Calculated properties

gaseous CH2FCF2, name: 1,1,2-trifluoroethyl radical by binary-encounter-Bethe (BEB) theory on Hartree-Fock orbitals with an ωB97M-V threshold (remark: not checked against measurements) -> total electron impact ionisation cross-section at 10 eV 0.0130 Å², total electron impact ionisation cross-section at 12 eV 0.104 Å², total electron impact ionisation cross-section at 15 eV 0.233 Å², total electron impact ionisation cross-section at 20 eV 0.790 Å², total electron impact ionisation cross-section at 30 eV 2.71 Å², total electron impact ionisation cross-section at 50 eV 5.04 Å²
gaseous ZrCl3(NHMe), name: trichloro(methylamido)zirconium by binary-encounter-Bethe (BEB) theory on Hartree-Fock orbitals with an ωB97M-V threshold (remark: not checked against measurements; Hartree-Fock's electronic state may differ from DFT's) -> total electron impact ionisation cross-section at 10 eV 0.0305 Å², total electron impact ionisation cross-section at 12 eV 0.289 Å², total electron impact ionisation cross-section at 15 eV 1.89 Å², total electron impact ionisation cross-section at 20 eV 6.11 Å², total electron impact ionisation cross-section at 30 eV 11.8 Å², total electron impact ionisation cross-section at 50 eV 16.5 Å²
gaseous SiHF2, name: difluorosilyl radical by binary-encounter-Bethe (BEB) theory on Hartree-Fock orbitals with an ωB97M-V threshold (remark: not checked against measurements) -> total electron impact ionisation cross-section at 10 eV 0.0429 Å², total electron impact ionisation cross-section at 12 eV 0.224 Å², total electron impact ionisation cross-section at 15 eV 0.465 Å², total electron impact ionisation cross-section at 20 eV 1.06 Å², total electron impact ionisation cross-section at 30 eV 2.59 Å², total electron impact ionisation cross-section at 50 eV 4.08 Å²
gaseous imidazole by binary-encounter-Bethe (BEB) theory on Hartree-Fock orbitals with an ωB97M-V threshold (remark: not checked against measurements) -> total electron impact ionisation cross-section at 10 eV 0.180 Å², total electron impact ionisation cross-section at 12 eV 0.647 Å², total electron impact ionisation cross-section at 15 eV 1.58 Å², total electron impact ionisation cross-section at 20 eV 3.35 Å², total electron impact ionisation cross-section at 30 eV 6.31 Å², total electron impact ionisation cross-section at 50 eV 9.03 Å²
gaseous FeCl(CO)4, name: tetracarbonylchloroiron by binary-encounter-Bethe (BEB) theory on Hartree-Fock orbitals with an ωB97M-V threshold (remark: not checked against measurements; Hartree-Fock's electronic state may differ from DFT's) -> total electron impact ionisation cross-section at 10 eV 0.127 Å², total electron impact ionisation cross-section at 12 eV 0.397 Å², total electron impact ionisation cross-section at 15 eV 1.42 Å², total electron impact ionisation cross-section at 20 eV 3.44 Å², total electron impact ionisation cross-section at 30 eV 8.12 Å², total electron impact ionisation cross-section at 50 eV 13.0 Å²
gaseous Ru(CO)4, name: tetracarbonylruthenium by binary-encounter-Bethe (BEB) theory on Hartree-Fock orbitals with an ωB97M-V threshold (remark: not checked against measurements; Hartree-Fock's electronic state may differ from DFT's) -> total electron impact ionisation cross-section at 10 eV 0.359 Å², total electron impact ionisation cross-section at 12 eV 1.03 Å², total electron impact ionisation cross-section at 15 eV 2.13 Å², total electron impact ionisation cross-section at 20 eV 4.24 Å², total electron impact ionisation cross-section at 30 eV 8.92 Å², total electron impact ionisation cross-section at 50 eV 13.4 Å²
gaseous Si5H12, name: neopentasilane by binary-encounter-Bethe (BEB) theory on Hartree-Fock orbitals with an ωB97M-V threshold (remark: not checked against measurements) -> total electron impact ionisation cross-section at 10 eV 0.178 Å², total electron impact ionisation cross-section at 12 eV 1.48 Å², total electron impact ionisation cross-section at 15 eV 4.38 Å², total electron impact ionisation cross-section at 20 eV 9.93 Å², total electron impact ionisation cross-section at 30 eV 17.1 Å², total electron impact ionisation cross-section at 50 eV 21.2 Å²
gaseous SiH3(StBu), name: (tert-butanethiolato)silane by binary-encounter-Bethe (BEB) theory on Hartree-Fock orbitals with an ωB97M-V threshold (remark: not checked against measurements) -> total electron impact ionisation cross-section at 10 eV 0.244 Å², total electron impact ionisation cross-section at 12 eV 0.783 Å², total electron impact ionisation cross-section at 15 eV 2.52 Å², total electron impact ionisation cross-section at 20 eV 6.70 Å², total electron impact ionisation cross-section at 30 eV 12.8 Å², total electron impact ionisation cross-section at 50 eV 17.5 Å²
gaseous CHCl, name: chloromethylene by binary-encounter-Bethe (BEB) theory on Hartree-Fock orbitals with an ωB97M-V threshold (remark: not checked against measurements; a ground state's spin is unsure) -> total electron impact ionisation cross-section at 10 eV 0.0293 Å², total electron impact ionisation cross-section at 12 eV 0.311 Å², total electron impact ionisation cross-section at 15 eV 0.815 Å², total electron impact ionisation cross-section at 20 eV 2.05 Å², total electron impact ionisation cross-section at 30 eV 3.80 Å², total electron impact ionisation cross-section at 50 eV 5.21 Å²
gaseous ReOCl2, name: dichlorooxorhenium by binary-encounter-Bethe (BEB) theory on Hartree-Fock orbitals with an ωB97M-V threshold (remark: not checked against measurements; Hartree-Fock's electronic state may differ from DFT's) -> total electron impact ionisation cross-section at 10 eV 0.0506 Å², total electron impact ionisation cross-section at 12 eV 0.259 Å², total electron impact ionisation cross-section at 15 eV 1.07 Å², total electron impact ionisation cross-section at 20 eV 3.60 Å², total electron impact ionisation cross-section at 30 eV 7.28 Å², total electron impact ionisation cross-section at 50 eV 10.4 Å²
gaseous SiHMeCl, name: chlorohydrido(methyl)silicon by binary-encounter-Bethe (BEB) theory on Hartree-Fock orbitals with an ωB97M-V threshold (remark: not checked against measurements) -> total electron impact ionisation cross-section at 10 eV 0.283 Å², total electron impact ionisation cross-section at 12 eV 0.572 Å², total electron impact ionisation cross-section at 15 eV 1.56 Å², total electron impact ionisation cross-section at 20 eV 3.89 Å², total electron impact ionisation cross-section at 30 eV 7.06 Å², total electron impact ionisation cross-section at 50 eV 9.41 Å²
gaseous SnH(SiH3), name: hydrido(silyl)tin by binary-encounter-Bethe (BEB) theory on Hartree-Fock orbitals with an ωB97M-V threshold (remark: not checked against measurements) -> total electron impact ionisation cross-section at 10 eV 0.586 Å², total electron impact ionisation cross-section at 12 eV 1.58 Å², total electron impact ionisation cross-section at 15 eV 3.28 Å², total electron impact ionisation cross-section at 20 eV 5.82 Å², total electron impact ionisation cross-section at 30 eV 8.70 Å², total electron impact ionisation cross-section at 50 eV 9.97 Å²
gaseous SbH2Ph, name: dihydrido(phenyl)antimony by binary-encounter-Bethe (BEB) theory on Hartree-Fock orbitals with an ωB97M-V threshold (remark: not checked against measurements) -> total electron impact ionisation cross-section at 10 eV 0.456 Å², total electron impact ionisation cross-section at 12 eV 1.67 Å², total electron impact ionisation cross-section at 15 eV 3.93 Å², total electron impact ionisation cross-section at 20 eV 7.81 Å², total electron impact ionisation cross-section at 30 eV 13.2 Å², total electron impact ionisation cross-section at 50 eV 17.3 Å²
gaseous PHBr2, name: dibromophosphine by binary-encounter-Bethe (BEB) theory on Hartree-Fock orbitals with an ωB97M-V threshold (remark: not checked against measurements) -> total electron impact ionisation cross-section at 10 eV 0.0270 Å², total electron impact ionisation cross-section at 12 eV 0.531 Å², total electron impact ionisation cross-section at 15 eV 2.29 Å², total electron impact ionisation cross-section at 20 eV 5.33 Å², total electron impact ionisation cross-section at 30 eV 8.92 Å², total electron impact ionisation cross-section at 50 eV 11.4 Å²
gaseous GaMe2(NSi2H6), name: (disilylamido)dimethylgallium by binary-encounter-Bethe (BEB) theory on Hartree-Fock orbitals with an ωB97M-V threshold (remark: not checked against measurements) -> total electron impact ionisation cross-section at 10 eV 0.0999 Å², total electron impact ionisation cross-section at 12 eV 0.563 Å², total electron impact ionisation cross-section at 15 eV 2.31 Å², total electron impact ionisation cross-section at 20 eV 6.83 Å², total electron impact ionisation cross-section at 30 eV 13.1 Å², total electron impact ionisation cross-section at 50 eV 17.8 Å²
gaseous IrHF, name: fluorohydridoiridium by binary-encounter-Bethe (BEB) theory on Hartree-Fock orbitals with an ωB97M-V threshold (remark: not checked against measurements; Hartree-Fock's electronic state may differ from DFT's; a ground state's spin is unsure) -> total electron impact ionisation cross-section at 10 eV 0.0653 Å², total electron impact ionisation cross-section at 12 eV 0.403 Å², total electron impact ionisation cross-section at 15 eV 1.25 Å², total electron impact ionisation cross-section at 20 eV 2.86 Å², total electron impact ionisation cross-section at 30 eV 5.12 Å², total electron impact ionisation cross-section at 50 eV 6.96 Å²
gaseous Si(CF3)Cl, name: chloro(trifluoromethyl)silicon by binary-encounter-Bethe (BEB) theory on Hartree-Fock orbitals with an ωB97M-V threshold (remark: not checked against measurements) -> total electron impact ionisation cross-section at 10 eV 0.000573 Å², total electron impact ionisation cross-section at 12 eV 0.316 Å², total electron impact ionisation cross-section at 15 eV 0.966 Å², total electron impact ionisation cross-section at 20 eV 2.59 Å², total electron impact ionisation cross-section at 30 eV 5.64 Å², total electron impact ionisation cross-section at 50 eV 8.64 Å²
gaseous RhI3, name: rhodium triiodide by binary-encounter-Bethe (BEB) theory on Hartree-Fock orbitals with an ωB97M-V threshold (remark: not checked against measurements; Hartree-Fock's electronic state may differ from DFT's; a ground state's spin is unsure) -> total electron impact ionisation cross-section at 10 eV 0.358 Å², total electron impact ionisation cross-section at 12 eV 2.24 Å², total electron impact ionisation cross-section at 15 eV 5.75 Å², total electron impact ionisation cross-section at 20 eV 10.7 Å², total electron impact ionisation cross-section at 30 eV 16.2 Å², total electron impact ionisation cross-section at 50 eV 19.7 Å²
gaseous InH2(OMe), name: dihydrido(methoxo)indium by binary-encounter-Bethe (BEB) theory on Hartree-Fock orbitals with an ωB97M-V threshold (remark: not checked against measurements) -> total electron impact ionisation cross-section at 10 eV 0.0917 Å², total electron impact ionisation cross-section at 12 eV 0.585 Å², total electron impact ionisation cross-section at 15 eV 1.61 Å², total electron impact ionisation cross-section at 20 eV 3.59 Å², total electron impact ionisation cross-section at 30 eV 6.36 Å², total electron impact ionisation cross-section at 50 eV 8.91 Å²
gaseous AlMe2(CH2Ph), name: (benzyl)dimethylaluminium by binary-encounter-Bethe (BEB) theory on Hartree-Fock orbitals with an ωB97M-V threshold (remark: not checked against measurements) -> total electron impact ionisation cross-section at 10 eV 0.585 Å², total electron impact ionisation cross-section at 12 eV 1.65 Å², total electron impact ionisation cross-section at 15 eV 3.90 Å², total electron impact ionisation cross-section at 20 eV 9.26 Å², total electron impact ionisation cross-section at 30 eV 16.9 Å², total electron impact ionisation cross-section at 50 eV 23.0 Å²
gaseous ZrCl3(OPh), name: trichloro(phenoxo)zirconium by binary-encounter-Bethe (BEB) theory on Hartree-Fock orbitals with an ωB97M-V threshold (remark: not checked against measurements; Hartree-Fock's electronic state may differ from DFT's) -> total electron impact ionisation cross-section at 10 eV 0.234 Å², total electron impact ionisation cross-section at 12 eV 0.900 Å², total electron impact ionisation cross-section at 15 eV 3.00 Å², total electron impact ionisation cross-section at 20 eV 8.56 Å², total electron impact ionisation cross-section at 30 eV 16.6 Å², total electron impact ionisation cross-section at 50 eV 23.5 Å²
gaseous PBr3, name: phosphorus tribromide by binary-encounter-Bethe (BEB) theory on Hartree-Fock orbitals with an ωB97M-V threshold (remark: not checked against measurements) -> total electron impact ionisation cross-section at 10 eV 0.0246 Å², total electron impact ionisation cross-section at 12 eV 0.595 Å², total electron impact ionisation cross-section at 15 eV 2.74 Å², total electron impact ionisation cross-section at 20 eV 6.63 Å², total electron impact ionisation cross-section at 30 eV 11.2 Å², total electron impact ionisation cross-section at 50 eV 14.4 Å²
gaseous Ge2H4, name: digermene by binary-encounter-Bethe (BEB) theory on Hartree-Fock orbitals with an ωB97M-V threshold (remark: not checked against measurements) -> total electron impact ionisation cross-section at 10 eV 0.828 Å², total electron impact ionisation cross-section at 12 eV 1.60 Å², total electron impact ionisation cross-section at 15 eV 3.21 Å², total electron impact ionisation cross-section at 20 eV 5.49 Å², total electron impact ionisation cross-section at 30 eV 8.18 Å², total electron impact ionisation cross-section at 50 eV 9.43 Å²
gaseous SrBr2, name: strontium dibromide by binary-encounter-Bethe (BEB) theory on Hartree-Fock orbitals with an ωB97M-V threshold (remark: not checked against measurements) -> total electron impact ionisation cross-section at 10 eV 0.0798 Å², total electron impact ionisation cross-section at 12 eV 1.66 Å², total electron impact ionisation cross-section at 15 eV 4.51 Å², total electron impact ionisation cross-section at 20 eV 7.90 Å², total electron impact ionisation cross-section at 30 eV 11.2 Å², total electron impact ionisation cross-section at 50 eV 12.9 Å²
gaseous GeH2(OMe), name: dihydrido(methoxo)germanium by binary-encounter-Bethe (BEB) theory on Hartree-Fock orbitals with an ωB97M-V threshold (remark: not checked against measurements) -> total electron impact ionisation cross-section at 10 eV 0.238 Å², total electron impact ionisation cross-section at 12 eV 0.499 Å², total electron impact ionisation cross-section at 15 eV 1.33 Å², total electron impact ionisation cross-section at 20 eV 3.06 Å², total electron impact ionisation cross-section at 30 eV 5.75 Å², total electron impact ionisation cross-section at 50 eV 7.89 Å²
gaseous AsH, name: arsenic monohydride by binary-encounter-Bethe (BEB) theory on Hartree-Fock orbitals with an ωB97M-V threshold (remark: not checked against measurements) -> total electron impact ionisation cross-section at 10 eV 0.136 Å², total electron impact ionisation cross-section at 12 eV 0.661 Å², total electron impact ionisation cross-section at 15 eV 1.64 Å², total electron impact ionisation cross-section at 20 eV 2.84 Å², total electron impact ionisation cross-section at 30 eV 4.18 Å², total electron impact ionisation cross-section at 50 eV 4.82 Å²
gaseous SiH3(NEt2), name: (diethylamino)silane by binary-encounter-Bethe (BEB) theory on Hartree-Fock orbitals with an ωB97M-V threshold (remark: not checked against measurements) -> total electron impact ionisation cross-section at 10 eV 0.296 Å², total electron impact ionisation cross-section at 12 eV 0.639 Å², total electron impact ionisation cross-section at 15 eV 1.97 Å², total electron impact ionisation cross-section at 20 eV 5.68 Å², total electron impact ionisation cross-section at 30 eV 11.4 Å², total electron impact ionisation cross-section at 50 eV 16.0 Å²
gaseous GeH3(SiMe3), name: (trimethylsilyl)germane by binary-encounter-Bethe (BEB) theory on Hartree-Fock orbitals with an ωB97M-V threshold (remark: not checked against measurements) -> total electron impact ionisation cross-section at 10 eV 0.117 Å², total electron impact ionisation cross-section at 12 eV 0.577 Å², total electron impact ionisation cross-section at 15 eV 2.32 Å², total electron impact ionisation cross-section at 20 eV 6.39 Å², total electron impact ionisation cross-section at 30 eV 12.0 Å², total electron impact ionisation cross-section at 50 eV 16.0 Å²
gaseous SnCl3(NHMe), name: trichloro(methylamido)tin by binary-encounter-Bethe (BEB) theory on Hartree-Fock orbitals with an ωB97M-V threshold (remark: not checked against measurements) -> total electron impact ionisation cross-section at 10 eV 0.0343 Å², total electron impact ionisation cross-section at 12 eV 0.288 Å², total electron impact ionisation cross-section at 15 eV 1.73 Å², total electron impact ionisation cross-section at 20 eV 5.74 Å², total electron impact ionisation cross-section at 30 eV 11.4 Å², total electron impact ionisation cross-section at 50 eV 16.0 Å²
gaseous P2H4, name: diphosphane by binary-encounter-Bethe (BEB) theory on Hartree-Fock orbitals with an ωB97M-V threshold (remark: not checked against measurements) -> total electron impact ionisation cross-section at 10 eV 0.0561 Å², total electron impact ionisation cross-section at 12 eV 0.739 Å², total electron impact ionisation cross-section at 15 eV 2.00 Å², total electron impact ionisation cross-section at 20 eV 4.29 Å², total electron impact ionisation cross-section at 30 eV 7.08 Å², total electron impact ionisation cross-section at 50 eV 8.81 Å²
gaseous Ge(OEt)2, name: diethoxogermanium by binary-encounter-Bethe (BEB) theory on Hartree-Fock orbitals with an ωB97M-V threshold (remark: not checked against measurements) -> total electron impact ionisation cross-section at 10 eV 0.0698 Å², total electron impact ionisation cross-section at 12 eV 0.424 Å², total electron impact ionisation cross-section at 15 eV 1.72 Å², total electron impact ionisation cross-section at 20 eV 5.13 Å², total electron impact ionisation cross-section at 30 eV 10.5 Å², total electron impact ionisation cross-section at 50 eV 15.3 Å²
gaseous ScH2(OH), name: dihydrido(hydroxo)scandium by binary-encounter-Bethe (BEB) theory on Hartree-Fock orbitals with an ωB97M-V threshold (remark: not checked against measurements; Hartree-Fock's electronic state may differ from DFT's) -> total electron impact ionisation cross-section at 10 eV 0.0577 Å², total electron impact ionisation cross-section at 12 eV 0.563 Å², total electron impact ionisation cross-section at 15 eV 1.61 Å², total electron impact ionisation cross-section at 20 eV 3.20 Å², total electron impact ionisation cross-section at 30 eV 5.08 Å², total electron impact ionisation cross-section at 50 eV 6.31 Å²